Relaxed structures from a DFT study of these cases:
- an O vacancy with added 2 H near the interface of orthorhombic Hf0.5Zr0.5O2(100) on amorphous SiO2
- an O vacancy near the interface of orthorhombic Hf0.5Zr0.5O2(100) on amorphous SiO2

They can include metastable forms and reference structures, such as a clean host or a free molecule. Learned potentials proposed many of the starting structures, and made any amorphous part.

A periodic cell (H2Hf25O173Si37Zr25, charge -3, net moment 1 μB), relaxed in HSE06:
262
Lattice="11.3069 0 0 0.0483 11.343 0 0 0 25.8547" pbc="T T T"
O 2.905 5.95 0.128
O 9.722 7.948 0.088
O 11.25 10.189 0.073
O 6.773 0.986 0.206
O 9.343 1.835 0.234
O 4.962 7.583 0.237
O 0.403 6.779 0.294
O 7.296 8.783 0.263
O 4.91 4.087 0.365
O 2.491 10.895 0.387
Zr 9.144 4.092 0.911
Zr 2.409 1.814 0.975
Hf 1.119 4.984 1.024
Hf 3.586 9.283 1.135
Zr 4.647 5.767 1.314
Zr 11.317 8.541 1.269
Hf 10.483 0.59 1.444
Hf 5.917 2.755 1.374
Zr 6.863 10.591 1.35
Hf 8.226 7.32 1.484
O 4.241 1.59 1.77
O 10.955 3.625 1.79
O 6.596 6.152 1.804
O 8.834 10.763 1.751
O 1.902 8.409 1.902
O 0.957 1.066 2.45
O 7.689 3.29 2.405
O 2.02 3.38 2.435
O 5.279 10.065 2.418
O 9.034 5.494 2.47
O 3.132 5.577 2.622
O 9.903 7.93 2.622
O 4.2 7.859 2.694
O 11.048 10.222 2.7
O 6.47 0.992 2.758
O 5.246 4.08 2.943
O 0.676 6.131 2.913
O 7.463 8.852 2.893
O 3.017 10.694 3.015
O 9.806 1.618 3.093
Zr 4.597 0.485 3.622
Zr 0.235 2.842 3.625
Zr 7.135 5.176 3.606
Zr 2.48 7.307 3.694
Zr 9.27 9.726 3.727
Hf 7.951 1.832 4.019
Hf 3.393 4.062 3.998
Hf 10.278 6.303 4.021
Hf 5.663 8.553 4.03
Hf 1.274 10.871 3.994
O 3.453 1.946 4.401
O 10.345 4.235 4.51
O 5.906 6.534 4.548
O 1.268 8.785 4.495
O 8.139 11.138 4.546
O 0.521 1.27 5.011
O 7.337 3.564 5.046
O 5.092 10.35 5.033
O 2.733 5.792 5.124
O 9.585 8.132 5.071
O 1.655 3.535 5.218
O 6.208 1.314 5.317
O 8.522 5.845 5.251
O 3.973 8.075 5.287
O 10.746 10.382 5.272
O 9.204 2.039 5.736
O 4.547 4.115 5.701
O 0.19 6.548 5.698
O 7.022 8.866 5.656
O 2.482 11.062 5.71
Zr 2.323 1.789 6.264
Zr 9.075 4.098 6.309
Zr 0.098 8.638 6.264
Zr 6.861 10.926 6.298
Zr 4.745 6.148 6.368
Hf 10.373 0.645 6.602
Hf 1.365 5.138 6.65
Hf 8.201 7.497 6.587
Hf 3.673 9.644 6.616
Hf 5.888 2.908 6.651
H 6.318 4.963 6.759
O 4.145 1.661 7.109
O 1.917 8.574 7.135
O 10.921 4.015 7.172
O 8.705 10.856 7.165
H 6.406 6.787 7.305
O 0.832 1.141 7.573
O 5.413 10.242 7.631
O 3.095 5.62 7.737
O 9.919 7.996 7.652
O 7.704 3.376 7.758
O 8.68 5.775 7.813
O 11.056 10.236 7.828
O 1.975 3.375 7.923
O 6.561 1.135 7.954
O 4.234 8.026 7.954
O 0.726 6.299 8.326
O 7.553 8.662 8.333
O 9.793 1.75 8.429
O 3.079 10.853 8.378
O 5.207 3.623 8.515
Zr 6.677 5.258 8.638
Zr 4.748 0.708 8.916
Zr 0.152 2.908 8.929
Zr 2.481 7.435 8.868
Zr 9.24 9.799 8.885
Hf 1.241 10.862 9.131
Hf 10.153 6.441 9.178
Hf 3.394 4.08 9.329
Hf 5.715 8.744 9.283
Hf 7.917 2.012 9.354
O 1.246 8.818 9.671
O 10.311 4.395 9.809
O 5.743 6.729 9.779
O 3.513 1.974 10.008
O 8.33 11.329 10.005
O 0.667 1.257 10.088
O 9.61 8.225 10.234
O 5.205 10.533 10.206
O 2.738 5.895 10.281
O 10.738 10.435 10.364
O 7.273 3.776 10.459
O 8.497 6.051 10.476
O 6.206 1.506 10.611
O 1.611 3.602 10.613
O 3.893 8.28 10.636
O 4.638 4.368 11.04
O 0.038 6.624 10.985
O 7.029 9.021 10.987
O 9.177 2.274 11.11
O 2.276 10.885 11.145
Zr 4.491 6.469 11.446
Zr 0.127 8.719 11.42
Zr 2.176 1.593 11.496
Zr 9.002 4.357 11.476
Hf 9.947 0.469 11.638
Zr 6.738 11.023 11.654
Hf 1.234 5.326 11.826
Hf 8.234 7.603 11.837
Hf 5.919 3.125 12.04
O 6.402 6.396 12.215
Hf 3.339 9.538 12.313
O 1.778 8.319 12.358
O 10.858 4.059 12.499
O 0.247 1.542 12.585
O 8.438 11.209 12.615
O 2.99 5.887 12.831
O 9.899 8.234 12.886
O 10.941 10.402 12.947
O 3.431 1.066 13.001
O 8.792 5.86 13.041
O 6.059 1.343 13.102
O 5.143 10.464 13.066
O 4.631 7.772 13.235
O 1.883 3.332 13.259
O 7.447 3.856 13.252
Si 0.269 2.931 13.373
O 4.534 3.493 13.566
Si 6.12 7.273 13.608
O 7.3 8.319 13.576
Si 4.777 0.581 13.751
O 0.782 5.902 13.769
Si 10.326 9.341 14.003
Si 7.81 5.196 14.153
O 2.725 9.91 14.225
Si 2.256 6.182 14.307
Si 3.162 3.577 14.35
O 6.503 6.066 14.673
O 11.054 2.728 14.849
O 0.282 8.818 14.856
O 9.189 9.635 15.131
O 2.875 4.944 15.162
O 2.484 7.482 15.224
Si 1.863 8.982 15.19
O 4.768 0.733 15.392
O 2.867 2.431 15.475
O 8.687 5.001 15.513
O 0.351 0.332 15.988
Si 11.072 1.816 16.168
Si 4.103 1.883 16.34
O 9.512 7.379 16.478
O 9.518 1.637 16.58
O 5.074 3.185 16.551
Si 9.206 8.97 16.612
Si 9.401 5.79 16.731
O 1.766 9.589 16.726
O 10.803 5.05 17.078
Si 0.523 10.529 17.148
O 0.549 2.672 17.297
O 7.501 3.073 17.374
O 7.779 9.158 17.424
O 10.424 9.723 17.397
Si 6.039 3.589 17.771
O 3.668 1.438 17.852
Si 8.726 2.18 17.866
Si 11.094 3.836 18.119
O 8.632 5.58 18.127
O 6.094 5.162 18.176
O 0.745 0.035 18.512
O 8.161 0.92 18.686
O 9.756 3.107 18.714
Si 7.074 8.913 18.886
Si 7.339 5.813 19.022
O 5.553 2.747 19.061
O 5.46 9.037 19.177
Si 4.235 1.855 19.328
O 0.669 4.333 19.35
O 7.324 7.386 19.304
O 1.309 6.884 19.693
O 7.766 9.962 19.901
Si 8.458 0.044 20.003
O 0.62 9.365 19.998
Si 0.316 10.932 19.989
O 4.669 0.522 20.105
O 10.062 11.154 20.185
O 3.293 2.661 20.386
O 7.461 5.062 20.438
Si 1.174 5.43 20.392
O 3.11 8.691 20.44
Si 1.566 8.223 20.569
Si 4.714 8.778 20.62
O 2.641 5.079 20.927
O 0.982 0.398 21.166
O 5.082 4.335 21.248
O 7.969 0.886 21.261
O 5.242 7.447 21.367
Si 3.565 3.885 21.454
Si 4.673 0.164 21.691
Si 6.588 4.606 21.719
O 0.194 5.539 21.674
O 5.09 9.947 21.675
O 1.022 7.969 22.071
O 3.252 0.392 22.349
O 7.244 3.247 22.263
Si 7.23 1.653 22.443
O 5.723 1.082 22.498
Si 1.686 0.619 22.597
O 6.525 5.764 22.841
Si 0.461 6.645 22.85
Si 5.492 7.016 22.92
O 3.338 3.634 23.032
O 1.378 2.101 23.157
O 4.112 6.656 23.64
O 10.42 6.786 23.707
O 1.253 10.875 23.696
O 8.051 1.348 23.792
O 1.662 6.247 23.816
O 6.185 8.211 23.769
Si 2.483 2.818 24.164
Si 2.864 6.937 24.685
O 3.29 1.69 24.953
O 2.716 8.461 25.166
Si 7.929 1.836 25.316
Si 10.212 6.439 25.31
Si 5.904 8.624 25.301
Si 1.177 11.035 25.297
O 1.868 3.55 25.51
O 10.722 4.808 25.545
O 7.442 3.341 25.635
O 5.24 10.048 25.68
O 0.613 1.164 25.776
O 8.656 5.877 25.781

A periodic cell (H2Hf25O173Si37Zr25, charge -4), relaxed in HSE06:
262
Lattice="11.3069 0 0 0.0483 11.343 0 0 0 25.8547" pbc="T T T"
O 2.905 5.944 0.105
O 9.726 7.944 0.101
O 11.24 10.204 0.059
O 6.767 0.973 0.217
O 9.341 1.828 0.208
O 4.951 7.567 0.233
O 0.416 6.785 0.276
O 7.293 8.757 0.289
O 4.902 4.069 0.354
O 2.49 10.888 0.383
Zr 9.153 4.078 0.873
Zr 2.403 1.821 0.983
Hf 1.122 5.008 1.061
Hf 3.588 9.279 1.14
Zr 4.633 5.747 1.307
Zr 11.308 8.546 1.25
Hf 10.486 0.608 1.441
Hf 5.911 2.749 1.381
Zr 6.866 10.56 1.363
Hf 8.219 7.279 1.557
O 8.846 10.792 1.744
O 4.235 1.579 1.77
O 10.982 3.585 1.761
O 6.572 6.138 1.803
O 1.903 8.4 1.886
O 0.962 1.067 2.449
O 7.672 3.278 2.41
O 9.095 5.417 2.415
O 5.252 10.046 2.402
O 2.026 3.364 2.452
O 3.08 5.56 2.582
O 9.931 7.964 2.629
O 4.193 7.828 2.706
O 11.058 10.239 2.688
O 6.462 0.973 2.769
O 5.216 4.085 2.931
O 0.644 6.135 2.906
O 7.455 8.964 2.88
O 3.007 10.685 3.008
O 9.8 1.621 3.098
Zr 4.591 0.46 3.618
Zr 0.216 2.855 3.621
Zr 7.168 5.22 3.603
Zr 2.439 7.292 3.669
Zr 9.273 9.749 3.705
Hf 7.938 1.838 4.017
Hf 3.393 4.055 3.984
Hf 10.159 6.33 3.994
Hf 5.691 8.491 4.03
Hf 1.271 10.879 3.989
O 3.455 1.94 4.401
O 10.328 4.224 4.518
O 1.273 8.792 4.492
O 5.86 6.48 4.59
O 8.152 11.147 4.567
O 0.522 1.275 5.012
O 5.103 10.328 5.021
O 7.328 3.559 5.061
O 2.733 5.788 5.1
O 9.557 8.165 5.092
O 1.647 3.538 5.217
O 6.202 1.304 5.32
O 8.519 5.813 5.31
O 3.979 8.062 5.308
O 10.756 10.388 5.267
O 9.201 2.031 5.743
O 4.513 4.096 5.729
O 0.165 6.564 5.682
O 7.001 8.844 5.673
O 2.493 11.064 5.707
Zr 0.09 8.631 6.243
Zr 2.326 1.796 6.251
Zr 9.075 4.075 6.316
Zr 6.861 10.914 6.288
Zr 4.714 6.138 6.386
Hf 10.376 0.639 6.594
Hf 5.887 2.9 6.64
Hf 1.329 5.149 6.609
Hf 8.198 7.492 6.594
Hf 3.677 9.637 6.6
H 6.282 4.944 6.783
O 4.147 1.644 7.104
O 1.911 8.577 7.132
O 10.922 4.017 7.181
O 8.707 10.852 7.17
H 6.397 6.777 7.309
O 0.833 1.141 7.571
O 5.407 10.239 7.628
O 3.047 5.631 7.705
O 9.914 7.996 7.663
O 7.702 3.372 7.768
O 8.653 5.781 7.847
O 11.058 10.235 7.828
O 1.982 3.372 7.915
O 6.574 1.12 7.954
O 4.228 8.021 7.973
O 0.708 6.304 8.322
O 7.552 8.672 8.344
O 9.798 1.754 8.437
O 3.081 10.854 8.386
O 5.223 3.563 8.533
Zr 6.653 5.241 8.654
Zr 2.457 7.438 8.85
Zr 4.75 0.718 8.903
Zr 0.165 2.913 8.923
Zr 9.245 9.8 8.879
Hf 1.242 10.868 9.121
Hf 10.141 6.444 9.178
Hf 7.92 2.011 9.348
Hf 3.409 4.1 9.292
Hf 5.713 8.756 9.284
O 1.25 8.826 9.679
O 10.317 4.396 9.817
O 5.779 6.754 9.802
O 3.523 1.982 10.014
O 8.338 11.331 10.018
O 0.678 1.263 10.086
O 9.606 8.23 10.245
O 5.217 10.548 10.205
O 2.751 5.91 10.27
O 10.743 10.441 10.365
O 7.281 3.784 10.461
O 8.508 6.053 10.5
O 6.216 1.515 10.617
O 1.621 3.615 10.604
O 3.905 8.296 10.659
O 4.652 4.382 11.026
O 0.049 6.634 10.982
O 7.028 9.031 11.008
O 9.175 2.278 11.119
O 2.284 10.892 11.151
Zr 4.502 6.48 11.439
Zr 0.127 8.726 11.417
Zr 2.187 1.602 11.484
Zr 9.011 4.358 11.481
Hf 9.942 0.472 11.636
Zr 6.742 11.031 11.653
Hf 1.244 5.331 11.81
Hf 8.23 7.608 11.844
Hf 5.924 3.132 12.025
O 6.406 6.39 12.232
Hf 3.338 9.546 12.312
O 1.772 8.335 12.374
O 10.867 4.066 12.498
O 0.25 1.546 12.582
O 8.44 11.216 12.627
O 2.991 5.898 12.822
O 9.9 8.238 12.892
O 3.428 1.079 13.009
O 10.941 10.41 12.95
O 6.058 1.352 13.104
O 8.799 5.862 13.057
O 5.141 10.471 13.069
O 1.891 3.341 13.254
O 7.449 3.854 13.256
O 4.634 7.768 13.253
Si 0.279 2.936 13.365
O 4.54 3.508 13.561
Si 6.122 7.267 13.622
O 7.303 8.311 13.598
Si 4.777 0.59 13.748
O 0.784 5.909 13.761
Si 10.325 9.349 14.002
Si 7.811 5.193 14.156
O 2.73 9.92 14.239
Si 3.168 3.591 14.34
Si 2.257 6.194 14.295
O 6.506 6.059 14.689
O 11.068 2.737 14.845
O 0.277 8.833 14.868
O 9.187 9.64 15.132
O 2.88 4.958 15.153
O 2.476 7.488 15.227
Si 1.862 8.992 15.193
O 4.77 0.741 15.394
O 2.873 2.45 15.474
O 8.687 4.994 15.521
O 0.351 0.337 15.985
Si 11.082 1.825 16.161
Si 4.106 1.894 16.336
O 9.51 7.379 16.482
O 9.527 1.652 16.574
O 5.085 3.189 16.554
Si 9.204 8.97 16.608
Si 9.403 5.788 16.731
O 1.761 9.596 16.735
O 10.809 5.055 17.08
Si 0.516 10.535 17.149
O 0.559 2.679 17.292
O 7.509 3.067 17.391
O 7.774 9.157 17.42
O 10.416 9.727 17.398
O 3.663 1.453 17.848
Si 6.046 3.584 17.779
Si 8.743 2.179 17.87
Si 11.106 3.84 18.118
O 8.639 5.575 18.131
O 6.101 5.158 18.183
O 0.718 0.057 18.509
O 8.196 0.909 18.686
O 9.772 3.107 18.717
Si 7.073 8.909 18.883
Si 7.348 5.81 19.027
O 5.558 2.738 19.064
O 5.46 9.025 19.177
Si 4.232 1.856 19.327
O 0.683 4.337 19.347
O 7.335 7.384 19.3
O 1.321 6.885 19.692
O 7.761 9.96 19.897
Si 8.466 0.034 20.009
O 0.663 9.378 19.971
Si 0.321 10.937 19.992
O 4.654 0.512 20.09
O 10.064 11.117 20.211
O 3.299 2.663 20.39
O 7.47 5.062 20.442
Si 1.181 5.432 20.396
O 3.125 8.673 20.463
Si 1.574 8.223 20.572
Si 4.728 8.769 20.629
O 2.647 5.078 20.93
O 0.981 0.413 21.164
O 5.089 4.334 21.245
O 7.969 0.884 21.256
O 5.274 7.445 21.371
Si 3.572 3.886 21.464
Si 4.668 0.162 21.68
Si 6.594 4.603 21.723
O 0.19 5.545 21.666
O 5.105 9.95 21.67
O 0.99 7.983 22.057
O 3.247 0.381 22.337
O 7.255 3.242 22.256
Si 7.227 1.648 22.442
O 5.713 1.095 22.472
Si 1.686 0.63 22.6
O 6.535 5.755 22.846
Si 0.451 6.652 22.849
Si 5.506 7.012 22.931
O 3.35 3.634 23.038
O 1.388 2.117 23.148
O 4.117 6.652 23.625
O 10.414 6.788 23.706
O 1.249 10.885 23.691
O 8.03 1.328 23.791
O 1.673 6.258 23.784
O 6.2 8.2 23.78
Si 2.489 2.823 24.177
Si 2.866 6.94 24.675
O 3.288 1.679 24.945
O 2.72 8.464 25.143
Si 7.912 1.821 25.319
Si 10.205 6.443 25.318
Si 5.913 8.605 25.317
Si 1.178 11.04 25.297
O 1.88 3.553 25.519
O 10.732 4.814 25.543
O 7.425 3.327 25.624
O 5.244 10.032 25.674
O 0.622 1.173 25.768
O 8.653 5.872 25.77
